Computed values

| Formula | Space group | Method | Result |
|---|---|---|---|
| Rb3Co(NO3)Cl4 | Pnma | r2SCAN+U | electrons per atom (filled shells, Cl 3p) 5.7; band centre from the valence band top (filled shells, Cl 3p) -1.71 eV; electrons per atom (filled shells, O 2p) 4.5; band centre from the valence band top (filled shells, O 2p) -2.97 eV |
| LaRu2B6 | Immm | r2SCAN | electrons per atom (filled shells, La 5d) 2.0; band centre from the Fermi level (filled shells, La 5d) -4.15 eV; electrons per atom (filled shells, La 4f) 0.3; band centre from the Fermi level (filled shells, La 4f) -1.80 eV; electrons per atom (filled shells, Ru 4d) 7.0; band centre from the Fermi level (filled shells, Ru 4d) -3.58 eV |
| Sc2Mg2PtAuZn2 | P-4m2 | r2SCAN | electrons per atom (filled shells, Zn 3d) 10; band centre from the Fermi level (filled shells, Zn 3d) -7.52 eV |
| Ce2CoNi2 | C2/m | r2SCAN | electrons per atom (filled shells, Ce 5d) 2.8; band centre from the Fermi level (filled shells, Ce 5d) -2.56 eV; electrons per atom (filled shells, Ce 4f) 1.1; band centre from the Fermi level (filled shells, Ce 4f) -1.31 eV; electrons per atom (filled shells, Co 3d) 7.8; band centre from the Fermi level (filled shells, Co 3d) -2.01 eV |
| Ni3Pt12Al | P4/mmm | r2SCAN | electrons per atom (filled shells, Ni 3d) 8.7; band centre from the Fermi level (filled shells, Ni 3d) -1.97 eV; electrons per atom (filled shells, Pt 5d) 8.9; band centre from the Fermi level (filled shells, Pt 5d) -3.66 eV; electrons per atom (filled shells, Al 3p) 2.1; band centre from the Fermi level (filled shells, Al 3p) -5.17 eV |
| RhGa4Al | I4/mcm | r2SCAN | electrons per atom (filled shells, Al 3p) 1.9; band centre from the Fermi level (filled shells, Al 3p) -4.48 eV |
| Eu3Ga2As4 | C2/c | r2SCAN+rVV10 | electrons per atom (filled shells, Eu 5d) 1.4; electrons per atom (filled shells, Eu 4f) 6.9; band centre from the Fermi level (filled shells, Eu 4f) -0.45 eV; electrons per atom (filled shells, Ga 4s) 1.0; band centre from the Fermi level (filled shells, Ga 4s) -7.96 eV; electrons per atom (filled shells, Ga 4p) 1.8 |
| Na2ZnU2(C2O4)6·4H2O | P-1 | r2SCAN+U | electrons per atom (filled shells, H 1s) 0.4; band centre from the valence band top (filled shells, H 1s) -7.99 eV; electrons per atom (filled shells, C 2p) 1.9; band centre from the valence band top (filled shells, C 2p) -7.28 eV; electrons per atom (filled shells, O 2p) 4.7; band centre from the valence band top (filled shells, O 2p) -4.32 eV |
| Ba6Nd2Ti4O17 | P63/mmc | r2SCAN | electrons per atom (filled shells, Ba 5p) 5.9; band centre from the valence band top (filled shells, Ba 5p) -11.13 eV; electrons per atom (filled shells, Nd 5d) 1.4; band centre from the valence band top (filled shells, Nd 5d) -2.80 eV; electrons per atom (filled shells, Ti 3d) 2.1; band centre from the valence band top (filled shells, Ti 3d) -2.73 eV |
| Lu3Ga5O12 garnet | - | r2SCAN | electrons per atom (filled shells, Ga 4p) 0.8; band centre from the valence band top (filled shells, Ga 4p) -3.18 eV; electrons per atom (filled shells, O 2p) 5.0; band centre from the valence band top (filled shells, O 2p) -2.02 eV |
| Y3RhPt2In3 | P-62m | r2SCAN | electrons per atom (filled shells, Y 4d) 2.0; band centre from the Fermi level (filled shells, Y 4d) -2.58 eV; electrons per atom (filled shells, Rh 4d) 8.5; band centre from the Fermi level (filled shells, Rh 4d) -2.24 eV; electrons per atom (filled shells, Pt 5d) 9.0; band centre from the Fermi level (filled shells, Pt 5d) -3.40 eV |
| Ba8Bi4O17 | P1 | r2SCAN | electrons per atom (filled shells, O 2p) 5.2; band centre from the valence band top (filled shells, O 2p) -2.24 eV |
| Ca6InGa | I4/mmm | r2SCAN | electrons per atom (filled shells, In 5s) 1.7; band centre from the Fermi level (filled shells, In 5s) -5.24 eV; electrons per atom (filled shells, In 5p) 3.1; band centre from the Fermi level (filled shells, In 5p) -1.41 eV; electrons per atom (filled shells, Ga 4s) 1.7; band centre from the Fermi level (filled shells, Ga 4s) -5.67 eV |
| LaPdAlN | P4/nmm | r2SCAN | electrons per atom (filled shells, La 5d) 1.6; band centre from the Fermi level (filled shells, La 5d) -2.95 eV; electrons per atom (filled shells, La 4f) 0.2; band centre from the Fermi level (filled shells, La 4f) -2.53 eV; electrons per atom (filled shells, Pd 4d) 9.3; band centre from the Fermi level (filled shells, Pd 4d) -3.59 eV |
| NaSn2SbBr8 | P2/m | r2SCAN+rVV10 | electrons per atom (filled shells, Sn 5s) 1.9; band centre from the valence band top (filled shells, Sn 5s) -5.51 eV; electrons per atom (filled shells, Sn 5p) 1.4; electrons per atom (filled shells, Sb 5s) 2.0; band centre from the valence band top (filled shells, Sb 5s) -8.45 eV; electrons per atom (filled shells, Sb 5p) 2.1 |
| CoNi4Ir | P-1 | r2SCAN | electrons per atom (filled shells, Co 3d) 7.7; band centre from the Fermi level (filled shells, Co 3d) -3.04 eV; electrons per atom (filled shells, Ni 3d) 8.8; band centre from the Fermi level (filled shells, Ni 3d) -2.35 eV; electrons per atom (filled shells, Ir 5d) 8.1; band centre from the Fermi level (filled shells, Ir 5d) -3.67 eV |
| Zr2CuGe2 | C2/m | r2SCAN | electrons per atom (filled shells, Ge 4p) 3.1; band centre from the Fermi level (filled shells, Ge 4p) -3.47 eV |
| K2AcBiS4 | P2/m | r2SCAN+rVV10 | electrons per atom (filled shells, K 3p) 6.0; band centre from the valence band top (filled shells, K 3p) -12.72 eV; electrons per atom (filled shells, Bi 6s) 2.0; band centre from the valence band top (filled shells, Bi 6s) -9.32 eV; electrons per atom (filled shells, Bi 6p) 2.1; electrons per atom (filled shells, Ac 6d) 1.8 |
| ScRh3In2 | Cmmm | r2SCAN | electrons per atom (filled shells, In 5p) 2.1; band centre from the Fermi level (filled shells, In 5p) -3.70 eV |
| La2ScTe2S2 | I4/mmm | r2SCAN+rVV10 | electrons per atom (filled shells, La 5d) 1.8; electrons per atom (filled shells, La 4f) 0.2; band centre from the Fermi level (filled shells, La 4f) -2.59 eV; electrons per atom (filled shells, Sc 3d) 1.9; electrons per atom (filled shells, Te 5s) 1.7; band centre from the Fermi level (filled shells, Te 5s) -11.96 eV |
| Sr2LaPd | Cmcm | r2SCAN | electrons per atom (filled shells, La 5d) 2.5; band centre from the Fermi level (filled shells, La 5d) -1.28 eV; electrons per atom (filled shells, La 4f) 0.1; band centre from the Fermi level (filled shells, La 4f) -2.34 eV; electrons per atom (filled shells, Pd 4d) 9.4; band centre from the Fermi level (filled shells, Pd 4d) -3.34 eV |
| Ba2UO2(PO4)2 | C2/m | r2SCAN | electrons per atom (filled shells, Ba 5p) 6.0; band centre from the valence band top (filled shells, Ba 5p) -10.17 eV; electrons per atom (filled shells, U 6d) 1.7; band centre from the valence band top (filled shells, U 6d) -3.49 eV; electrons per atom (filled shells, U 5f) 2.6; band centre from the valence band top (filled shells, U 5f) -1.71 eV |
| Sr3Pt7B2 | R-3m | r2SCAN | electrons per atom (filled shells, Pt 5d) 9.1; band centre from the Fermi level (filled shells, Pt 5d) -3.56 eV; electrons per atom (filled shells, B 2p) 2.6; band centre from the Fermi level (filled shells, B 2p) -5.25 eV |
| ScCuGa | Pnma | r2SCAN | electrons per atom (filled shells, Ga 4p) 2.9; band centre from the Fermi level (filled shells, Ga 4p) -2.45 eV |
| Ag2ZnSiO4 | I-4 | r2SCAN | electrons per atom (filled shells, Ag 4d) 9.9; band centre from the valence band top (filled shells, Ag 4d) -1.76 eV; electrons per atom (filled shells, Zn 3d) 9.9; band centre from the valence band top (filled shells, Zn 3d) -4.73 eV; electrons per atom (filled shells, Si 3p) 0.9; band centre from the valence band top (filled shells, Si 3p) -5.00 eV |
| PaNF | R-3m | r2SCAN | electrons per atom (filled shells, Pa 6d) 1.6; band centre from the valence band top (filled shells, Pa 6d) -5.09 eV; electrons per atom (filled shells, Pa 5f) 1.6; band centre from the valence band top (filled shells, Pa 5f) -2.13 eV; electrons per atom (filled shells, N 2p) 3.7; band centre from the valence band top (filled shells, N 2p) -4.26 eV |
| C3H10Cl5Hg2N | P-1 | r2SCAN+rVV10 | electrons per atom (filled shells, N 2p) 2.9; band centre from the valence band top (filled shells, N 2p) -6.22 eV; electrons per atom (filled shells, H 1s) 0.6; band centre from the valence band top (filled shells, H 1s) -4.63 eV; electrons per atom (filled shells, Hg 5d) 9.9; band centre from the valence band top (filled shells, Hg 5d) -5.16 eV |
| ZrTi2 | Cmcm | r2SCAN | electrons per atom (filled shells, Zr 4d) 3.3; band centre from the Fermi level (filled shells, Zr 4d) -1.62 eV; electrons per atom (filled shells, Ti 3d) 2.9; band centre from the Fermi level (filled shells, Ti 3d) -1.35 eV |
| KCuCl2F | I4/mcm | r2SCAN+U | electrons per atom (filled shells, F 2p) 5.7; band centre from the valence band top (filled shells, F 2p) -3.24 eV |
| GdPdTl | P-62m | r2SCAN | electrons per atom (filled shells, Gd 5d) 2.0; band centre from the Fermi level (filled shells, Gd 5d) -2.40 eV; electrons per atom (filled shells, Gd 4f) 7.1; band centre from the Fermi level (filled shells, Gd 4f) -5.68 eV; electrons per atom (filled shells, Pd 4d) 9.3; band centre from the Fermi level (filled shells, Pd 4d) -3.24 eV |
| Hf2ZrIrAu2Ga3 | Amm2 | r2SCAN | electrons per atom (filled shells, Au 5d) 9.4; band centre from the Fermi level (filled shells, Au 5d) -5.74 eV; electrons per atom (filled shells, Ga 4s) 1.1; band centre from the Fermi level (filled shells, Ga 4s) -7.09 eV; electrons per atom (filled shells, Ga 4p) 2.5; band centre from the Fermi level (filled shells, Ga 4p) -3.38 eV |
| PtH14C10O4 | P-1 | r2SCAN+rVV10 | electrons per atom (filled shells, Pt 5d) 8.3; band centre from the valence band top (filled shells, Pt 5d) -1.83 eV; electrons per atom (filled shells, H 1s) 0.6; band centre from the valence band top (filled shells, H 1s) -5.67 eV; electrons per atom (filled shells, C 2p) 2.7; band centre from the valence band top (filled shells, C 2p) -5.54 eV |